DFT results

compound  symmetry  case  functional  remark  m_e* [mₑ]
SiGe  P3m1  at 1 GPa  GFN1-xTB (tight binding)  doubtful: the gap is so narrow that the bands may be inverted  0.24